First-principles data

Compound	Symmetry	Case	Theory	Remark	Result	measured
orthorhombic PtNiSi$_{2}$	Pmc2$_{1}$	(010)-oriented surface, 5.9 Å film	DFT-PBE	-	surface energy γ 1.93 J/m^2	-
rhombohedral GaAlNP	R3m	(11$\bar{2}$0)-oriented surface, 8.6 Å film	DFT-r2SCAN	-	ionization energy 4.82 eV	-
Al5InGa2P2As6	Pm	-	DFT-PBEsol	-	formation enthalpy -0.39 eV atom⁻¹	-
monoclinic Al$_{4}$P$_{2}$SbAs	Pm	-	DFT-PBEsol	-	alloy formation enthalpy from the R3m parent compounds Al$_{2}$PAs and Al$_{2}$PSb 11.23 meV atom⁻¹	-
t-ZrO$_{2}$	-	(101)-oriented surface, 8.8 Å film	rigid-ion Morse (force field)	doubtful: this method may have relaxed the cell to another structure than the given one	surface energy γ 1.58 J/m^2	ZrO2 (tetragonal, P42/nmc): mean surface energy 0.9 J/m² (nanostructure, surface enthalpy, nanocrystalline samples, area from XRD crystallite size, oxide melt solution calorimetry)
tetragonal TaSTe	I$\bar{4}$m2	-	DFT-PBEsol	-	volume per atom 23.7 Å^3/atom	-
monoclinic ordered Hf$_{0.5}$Zr$_{0.5}$Cl$_{4}$	P2	-	PBE+D3(BJ)	-	formation enthalpy -1.96 eV atom⁻¹	-
triclinic Co$_{4}$NiSi$_{10}$	P$\bar{1}$	$\mathrm{Si_{i}}^{0}$, 30-atom cell	DFT-PBE	-	electronic density of states near the Fermi level (within about 0.4 eV) 0.223 states/eV per atom	-